According to optB88-vdW, the (110) surface plane of LaAuCuGa2 intermetallic [P4/nmm] (4.3 Å film) has a work function of 3.8 eV. At the r²SCAN level, a neutral Sn-on-Au antisite defect (Sn_Au) (site 2 of 3) in Y6Au5Sn intermetallic [Cmmm] (36-atom cell) shows a mean density of states in a window of roughly ±0.4 eV centred on EF of 0.632 states/eV per atom. At the r²SCAN level, a neutral Bi vacancy (V_Bi) (site 2 of 2) in Sc5SbBi4 [Immm] (30-atom cell, from the pure elements) shows a formation energy E_f of 3.0 eV. At the MS1 level, Ca2LaInSe2S2 [P2/m] shows a mixing energy relative to Ca2LaInSe4 and Ca2LaInS4 in the P2/m structure of 7.200 meV/atom. According to r²SCAN+SOC, the (001) surface plane of ScHfZr2 intermetallic [Pnma] (19.2 Å film) (remark: doubtful: it includes the strain energy of another functional's geometry) has a γ_surf of 1.8 J m⁻². At the GGA-PBEsol level, C replacing O (C_O) in low cristobalite (silica) (12.5% C) shows a total spin moment per cell of 2 μ_B and a largest local spin magnetic moment μ_spin of 1.002 μ_B. At the HSE06 level, the (110) surface plane of titanium tantalum carbide TiTa2C2 [C2/c] (8.8 Å film) shows a work function of 3.7 eV. According to HSE06, the (11-20) surface plane of PtNiAgAl3 intermetallic [P3m1] (8.6 Å film) has a calculated bandgap energy of 0.0 eV. At the GGA-PBEsol level, the (100) surface plane of BaMgBi2 intermetallic [P4/nmm] (4.7 Å film) shows an ionization potential (IP) of 3.2 eV. According to GGA-PBEsol, the (001) surface plane of BaCrO4 (barium chromate) [Cmcm] (11.9 Å film) has a γ_surf of 0.2 J m⁻². At the MACE-MPA-0 (machine-learned potential) level, V3W5 intermetallic [P4/mmm] shows a formation energy from the elements of -0.1 eV atom⁻¹. According to GGA-PBEsol, Ga replacing Al (Ga_Al) (next to 9 Al and 3 Cr) in α-Cr5Al8 [R3m] (1 in 16) has a mean density of states in a window of roughly ±0.4 eV centred on EF of 0.856 states/eV per atom, a spin polarisation of the electronic states near the Fermi level of -1.37 %, a total spin moment per cell of 4.514 μ_B and a largest local spin magnetic moment μ_spin of 0.835 μ_B. At the HISS level, the (001) surface of HfCoGe [Pnma] (3.6 Å film) shows a work function of 3.7 eV. At the rVV10 level, a neutral Cl vacancy (site 1 of 3) in MoOCl3 [C2] (30-atom cell) shows a calculated largest energy gap near the Fermi level of 1.107 eV and a calculated energy gap between occupied and unoccupied states of 0.000 eV. At the HSE06 level, the (11-20) surface plane of magnesium zinc selenide Mg4ZnSe5 [R3m] (8.3 Å film) shows a mean nearest-neighbor separation of 2.485 angstrom, a vertical distance between the film's topmost and bottommost nuclei of 6.632 angstrom and a smallest interatomic separation of 2.387 angstrom. According to r²SCAN, P replacing N (P_N) (site 4 of 4) in hafnium titanium nitride Hf2Ti5N7 [R-3m] (14.3% P) has a mean density of states in a window of roughly ±0.4 eV centred on EF of 0.422 states/eV per atom. According to r²SCAN+D3(BJ), the (001) surface plane of francium vanadium telluride FrVTe2 [C2/c] (5.6 Å film) has a magnetic moment of 0.5 μB/atom. According to r²SCAN, Cu replacing Ni (Cu_Ni) (next to 6 Au and 6 Ni) in Ni7Au2 intermetallic [P-31m] (1 in 21) has a lattice constant a of 4.535 angstrom, a lattice constant c of 6.243 angstrom, an average of the 12 shortest interatomic distances from the doping site of 2.633 angstrom and an atomic volume change ΔΩ/Ω0 of 0.412 %. At the PET-OMat-S (machine-learned potential) level, a neutral Cr-on-Mg antisite in MgScCrS4 [Imma] (28-atom cell, from the pure elements) shows a formation energy E_f of 2.3 eV. At the SG4 level, CaNiGa6 intermetallic [P4/mmm] shows a mean density of states in a window of roughly ±0.4 eV centred on EF of 0.278 states/eV per atom. At the GGA-PBEsol level, the (100) surface of VRuGa [I4mm] (10.5 Å film) shows a calculated bandgap energy of 0.0 eV. According to PBEsol0, ZnIn3AsSe4 [P1] has a calculated largest energy gap near the Fermi level of 2.096 eV and a calculated energy gap between occupied and unoccupied states of 2.096 eV. According to r²SCAN, Zr2VCo3 intermetallic [P63/mmc] has a mean density of states in a window of roughly ±0.4 eV centred on EF of 0.965 states/eV per atom. According to r²SCAN, Ge substituting for Ga (site 4 of 9) in Ir2Ga9 [Pc] (1 in 36) has a mean density of states in a window of roughly ±0.4 eV centred on EF of 0.208 states/eV per atom. According to OFR2, a neutral Ag vacancy (V_Ag) in Ag2Ga2STe3 [C2] (32-atom cell) has a calculated largest energy gap near the Fermi level of 0.795 eV and a calculated energy gap between occupied and unoccupied states of 0.000 eV. At the r²SCAN level, the (100) surface plane of hafnium ruthenium silicide Hf2RuSi2 [P4/mbm] (18.8 Å film) shows a calculated bandgap energy of 0.0 eV. At the HISS level, the neutral H interstitial (H_i) in InGa3AsSb3 [R3m] (32-atom cell) shows a mean density of states in a window of roughly ±0.4 eV centred on EF of 0.091 states/eV per atom. When ZnO (P63mc) is measured, the electron affinity is 4.2 eV (approximate). According to r²SCAN+D3(BJ), the (001) surface plane of ZnO (zinc oxide) [Pnma] (7.8 Å film) has an electron affinity χ of 3.7 eV. According to GGA-PBEsol, the (101) surface plane of NbRh5In4 intermetallic [P4/mmm] (11.9 Å film) has a calculated bandgap energy of 0.0 eV. According to r²SCAN, Fe5Pt [R-3m] (remark: not the ground state) has a V/N of 15 Å3/atom. At the LDA level, YTaN2O (010) [Pmc21] (18.4 Å film) shows an ionization potential (IP) of 5.4 eV. According to vdW-DF2, a neutral S vacancy (V_S) in Sn2SSe3 [Pmn21] (24-atom cell, from the pure elements) has a formation energy E_f of 0.8 eV.